* the gas-phase protolysis Nb((CH3)3CN)(N(CH3)2)3 + CH3OH → Nb((CH3)3CN)(N(CH3)2)2(CH3O) + HN(CH3)2: ωB97X-D3(BJ) d(Nb-N) for the reacting bond of reactant 1 2.00 Å, Nb-N Mayer BO (reacting bond, reactant 1) 0.85, Hirshfeld charge of Nb in the first reactant 0.78 e, H–O interatomic distance for the bond undergoing reaction in the second reactant 0.96 Å, Mayer bond index for the H-O bond that reacts in the second reactant 0.98
* intermediate of the gas-phase ligand exchange Nb((CH3)3CN)(N(CH3)2)3 + SiH2I2 → Nb((CH3)3CN)(N(CH3)2)2I + SiH2IN(CH3)2, on the singlet surface, new bonds made with the old ones still present: ωB97X-D3(BJ) interatomic distance R(Nb-N) for the bond cleaved during the reaction 2.24 Å, bond order (Mayer) of the Nb–N bond broken on going from reactants to products 0.43, interatomic distance R(Si-I) for the bond cleaved during the reaction 2.52 Å, bond order (Mayer) of the Si–I bond broken on going from reactants to products 0.86, separation of the niobium and iodine atoms between which the reaction forms a bond 2.97 Å, Mayer bond order (MBO) of the Nb–I bond created during the reaction 0.51